I1 La5 Te4 in R-3m, no. 166
functional: r2SCAN+rVV10
elongation ratio of the Wulff shape: 1
flatness of the equilibrium crystal shape: 1.268
dominant facet family's share of the equilibrium crystal shape (ECS) area: 62 %
Wulff-averaged surface energy: 0.60 J m-2
formation energy at a particle size of 5 nm: -1.528 eV/atom
sphericity of the equilibrium crystal shape: 0.86

Nb2 S1 Se2 in P21/m, no. 11
functional: r2SCAN+D4
elongation ratio of the Wulff shape: 1.01
flatness of the equilibrium crystal shape: 2.48
dominant facet family's share of the equilibrium crystal shape (ECS) area: 55 %
Wulff-averaged surface energy: 0.56 J m-2
formation energy at a particle size of 5 nm: -1.018 eV/atom
sphericity of the equilibrium crystal shape: 0.77

LiTaO2 in P63/mmc
functional: r2SCAN
elongation ratio of the Wulff shape: 1
flatness of the equilibrium crystal shape: 1.51
dominant facet family's share of the equilibrium crystal shape (ECS) area: 40 %
Wulff-averaged surface energy: 1.63 J m-2
formation energy at a particle size of 5 nm: -2.459 eV/atom
sphericity of the equilibrium crystal shape: 0.87

Ba1 In2 Pt2 in I4/mmm, no. 139
functional: r2SCAN+rVV10
elongation ratio of the Wulff shape: 1.03
flatness of the equilibrium crystal shape: 1
dominant facet family's share of the equilibrium crystal shape (ECS) area: 42 %
Wulff-averaged surface energy: 0.98 J m-2
formation energy at a particle size of 5 nm: -0.588 eV/atom
sphericity of the equilibrium crystal shape: 0.96

Al2 Te2 Y5 in Cmce, no. 64
functional: r2SCAN+rVV10
elongation ratio of the Wulff shape: 1
flatness of the equilibrium crystal shape: 1.707
dominant facet family's share of the equilibrium crystal shape (ECS) area: 43 %
Wulff-averaged surface energy: 0.93 J m-2
formation energy at a particle size of 5 nm: -0.757 eV/atom
sphericity of the equilibrium crystal shape: 0.88

alpha-Cd3P2 in P42/nmc
functional: r2SCAN+rVV10
elongation ratio of the Wulff shape: 1
flatness of the equilibrium crystal shape: 1.02
dominant facet family's share of the equilibrium crystal shape (ECS) area: 94 %
Wulff-averaged surface energy: 0.54 J m-2
formation energy at a particle size of 5 nm: -0.013 eV/atom
sphericity of the equilibrium crystal shape: 0.87

As4 Bi1 La5 in R-3m, no. 166
functional: r2SCAN+rVV10
elongation ratio of the Wulff shape: 1.01
flatness of the equilibrium crystal shape: 1
dominant facet family's share of the equilibrium crystal shape (ECS) area: 100 %
Wulff-averaged surface energy: 0.73 J m-2
formation energy at a particle size of 5 nm: -1.506 eV/atom
sphericity of the equilibrium crystal shape: 0.81

RbScBr3 in P63/mmc
functional: r2SCAN+rVV10
elongation ratio of the Wulff shape: 2.58
flatness of the equilibrium crystal shape: 1
dominant facet family's share of the equilibrium crystal shape (ECS) area: 74 %
Wulff-averaged surface energy: 0.22 J m-2
formation energy at a particle size of 5 nm: -1.822 eV/atom
sphericity of the equilibrium crystal shape: 0.83

Co6 Dy3 Sn5 in Immm, no. 71
functional: r2SCAN+rVV10
elongation ratio of the Wulff shape: 1.07
flatness of the equilibrium crystal shape: 1.072
Wulff-averaged surface energy: 1.51 J m-2
formation energy at a particle size of 5 nm: -0.153 eV/atom
sphericity of the equilibrium crystal shape: 0.95

La1 Ni1 O3 in R-3c, no. 167
functional: r2SCAN
elongation ratio of the Wulff shape: 1
flatness of the equilibrium crystal shape: 1
dominant facet family's share of the equilibrium crystal shape (ECS) area: 45 %
Wulff-averaged surface energy: 1.32 J m-2
formation energy at a particle size of 5 nm: -2.369 eV/atom
sphericity of the equilibrium crystal shape: 0.93

Cl2 Er2 P1 in P-3m1, no. 164
functional: r2SCAN+D4
elongation ratio of the Wulff shape: 1
flatness of the equilibrium crystal shape: 8.56
dominant facet family's share of the equilibrium crystal shape (ECS) area: 81 %
Wulff-averaged surface energy: 0.21 J m-2
sphericity of the equilibrium crystal shape: 0.48

B1 Fe5 Ge2 in I4/mcm, no. 140
functional: r2SCAN
elongation ratio of the Wulff shape: 1
flatness of the equilibrium crystal shape: 1.09
dominant facet family's share of the equilibrium crystal shape (ECS) area: 42 %
Wulff-averaged surface energy: 1.33 J m-2
formation energy at a particle size of 5 nm: 0.102 eV/atom
sphericity of the equilibrium crystal shape: 0.97

zirconium monogermanide (ZrGe) in Pnma, no. 62
functional: r2SCAN+rVV10
elongation ratio of the Wulff shape: 1.12
flatness of the equilibrium crystal shape: 1.01
dominant facet family's share of the equilibrium crystal shape (ECS) area: 41 %
Wulff-averaged surface energy: 1.617 J m-2
formation energy at a particle size of 5 nm: -0.657 eV/atom
sphericity of the equilibrium crystal shape: 0.91

Ca1 Nd1 Te2 in P4/mmm, no. 123
functional: r2SCAN+rVV10
elongation ratio of the Wulff shape: 1.02
flatness of the equilibrium crystal shape: 1
Wulff-averaged surface energy: 0.53 J m-2
formation energy at a particle size of 5 nm: -1.630 eV/atom
sphericity of the equilibrium crystal shape: 0.81

O5 Ti4 in I4/m, no. 87
functional: r2SCAN+rVV10
elongation ratio of the Wulff shape: 1
flatness of the equilibrium crystal shape: 1.02
dominant facet family's share of the equilibrium crystal shape (ECS) area: 60 %
Wulff-averaged surface energy: 1.426 J m-2
formation energy at a particle size of 5 nm: -2.887 eV/atom
sphericity of the equilibrium crystal shape: 0.85

B2 Ba1 Hf1 O6 in R-3c, no. 167
functional: r2SCAN
remark: with most of the surface rearranged
elongation ratio of the Wulff shape: 1
flatness of the equilibrium crystal shape: 1.18
dominant facet family's share of the equilibrium crystal shape (ECS) area: 56 %
Wulff-averaged surface energy: 0.79 J m-2
formation energy at a particle size of 5 nm: -3.123 eV/atom
sphericity of the equilibrium crystal shape: 0.91

Ni-diopside (CaNiSi2O6)
functional: r2SCAN+U
elongation ratio of the Wulff shape: 1.099
flatness of the equilibrium crystal shape: 1.21
dominant facet family's share of the equilibrium crystal shape (ECS) area: 37 %
Wulff-averaged surface energy: 1.14 J m-2
formation energy at a particle size of 5 nm: -2.780 eV/atom
sphericity of the equilibrium crystal shape: 0.91

EuMgPd in Pnma
functional: r2SCAN+rVV10
elongation ratio of the Wulff shape: 1.03
flatness of the equilibrium crystal shape: 1.02
dominant facet family's share of the equilibrium crystal shape (ECS) area: 22 %
Wulff-averaged surface energy: 0.989 J m-2
formation energy at a particle size of 5 nm: -0.409 eV/atom
sphericity of the equilibrium crystal shape: 0.96

Hf3NbO in Pm-3m
functional: r2SCAN
elongation ratio of the Wulff shape: 1
flatness of the equilibrium crystal shape: 1
dominant facet family's share of the equilibrium crystal shape (ECS) area: 34 %
Wulff-averaged surface energy: 1.997 J m-2
formation energy at a particle size of 5 nm: -0.813 eV/atom
sphericity of the equilibrium crystal shape: 0.96

LaGaSi in I41md
functional: r2SCAN+rVV10
elongation ratio of the Wulff shape: 1.05
flatness of the equilibrium crystal shape: 1
Wulff-averaged surface energy: 1.167 J m-2
formation energy at a particle size of 5 nm: -0.620 eV/atom
sphericity of the equilibrium crystal shape: 0.94

V6O13 in C2/m
functional: r2SCAN
elongation ratio of the Wulff shape: 1.19
flatness of the equilibrium crystal shape: 1.65
dominant facet family's share of the equilibrium crystal shape (ECS) area: 49 %
Wulff-averaged surface energy: 0.599 J m-2
formation energy at a particle size of 5 nm: -2.528 eV/atom
sphericity of the equilibrium crystal shape: 0.82

Ti6CN in P-31c
functional: r2SCAN
elongation ratio of the Wulff shape: 1.02
flatness of the equilibrium crystal shape: 1
dominant facet family's share of the equilibrium crystal shape (ECS) area: 36 %
Wulff-averaged surface energy: 2.304 J m-2
formation energy at a particle size of 5 nm: -0.519 eV/atom
sphericity of the equilibrium crystal shape: 0.95

Ruddlesden-Popper distrontium iridium tetroxide
functional: r2SCAN
elongation ratio of the Wulff shape: 1
flatness of the equilibrium crystal shape: 1.367
dominant facet family's share of the equilibrium crystal shape (ECS) area: 42 %
Wulff-averaged surface energy: 0.91 J m-2
formation energy at a particle size of 5 nm: -2.083 eV/atom
sphericity of the equilibrium crystal shape: 0.87

S1 Se2 Zr2 in C2/m, no. 12
functional: r2SCAN+rVV10
elongation ratio of the Wulff shape: 1.13
flatness of the equilibrium crystal shape: 1.118
dominant facet family's share of the equilibrium crystal shape (ECS) area: 32 %
Wulff-averaged surface energy: 0.71 J m-2
formation energy at a particle size of 5 nm: -1.553 eV/atom
sphericity of the equilibrium crystal shape: 0.87

PbZr4Se8 in R-3m
functional: r2SCAN+rVV10
elongation ratio of the Wulff shape: 1
flatness of the equilibrium crystal shape: 1.93
dominant facet family's share of the equilibrium crystal shape (ECS) area: 36 %
Wulff-averaged surface energy: 0.45 J m-2
formation energy at a particle size of 5 nm: -1.302 eV/atom

Bi4 Cs2 Se7 in P21/m, no. 11
functional: r2SCAN+rVV10
elongation ratio of the Wulff shape: 1.1
flatness of the equilibrium crystal shape: 1.064
dominant facet family's share of the equilibrium crystal shape (ECS) area: 18 %
Wulff-averaged surface energy: 0.37 J m-2
formation energy at a particle size of 5 nm: -0.661 eV/atom
sphericity of the equilibrium crystal shape: 0.93

Ca8 Y1 in I4/mmm, no. 139
functional: r2SCAN+rVV10
elongation ratio of the Wulff shape: 1.11
flatness of the equilibrium crystal shape: 1
Wulff-averaged surface energy: 0.55 J m-2
formation energy at a particle size of 5 nm: 0.237 eV/atom
sphericity of the equilibrium crystal shape: 0.92

samarium chromite (SmCrO3) in Pnma, no. 62
functional: r2SCAN+U
elongation ratio of the Wulff shape: 1.02
flatness of the equilibrium crystal shape: 1.024
Wulff-averaged surface energy: 1.70 J m-2
formation energy at a particle size of 5 nm: -3.039 eV/atom
sphericity of the equilibrium crystal shape: 0.92

Ga3 Pd1 Sr1 in Cmcm, no. 63
functional: r2SCAN+rVV10
elongation ratio of the Wulff shape: 1.01
flatness of the equilibrium crystal shape: 1.028
dominant facet family's share of the equilibrium crystal shape (ECS) area: 31 %
Wulff-averaged surface energy: 1.16 J m-2
formation energy at a particle size of 5 nm: -0.483 eV/atom
sphericity of the equilibrium crystal shape: 0.95

Zr3FeSi3 in C2/m
functional: r2SCAN
elongation ratio of the Wulff shape: 1.05
flatness of the equilibrium crystal shape: 1.01
dominant facet family's share of the equilibrium crystal shape (ECS) area: 15 %
Wulff-averaged surface energy: 1.967 J m-2
formation energy at a particle size of 5 nm: -0.595 eV/atom
sphericity of the equilibrium crystal shape: 0.95

O1 Sb1 Sc3 in Pm-3m, no. 221
functional: r2SCAN+rVV10
elongation ratio of the Wulff shape: 1
flatness of the equilibrium crystal shape: 1
dominant facet family's share of the equilibrium crystal shape (ECS) area: 39 %
Wulff-averaged surface energy: 1.015 J m-2
formation energy at a particle size of 5 nm: -1.505 eV/atom
sphericity of the equilibrium crystal shape: 0.95

TbBr in R-3m
functional: r2SCAN+rVV10
elongation ratio of the Wulff shape: 1
flatness of the equilibrium crystal shape: 4.6
dominant facet family's share of the equilibrium crystal shape (ECS) area: 71 %
Wulff-averaged surface energy: 0.27 J m-2
formation energy at a particle size of 5 nm: -1.367 eV/atom
sphericity of the equilibrium crystal shape: 0.64